Computed values

* Ni3B (100) [Cmcm, orthorhombic], 4.1 Å thick: HSE06 hybrid DFT work function 4.82 eV
* WReSe4 [Pmmn, orthorhombic], isolated sheet, 3 ML: optB86b-vdW work function 4.34 eV
* YPt2Pd3 (0001) [R-3m, rhombohedral], 21.1 Å thick: vdW-DF3-opt1 work function 4.43 eV
* Sn3SeTe2 (11-20) [P-3m1, trigonal], 6.5 Å thick: DFT (PBEsol) (remark: doubtful) work function 4.30 eV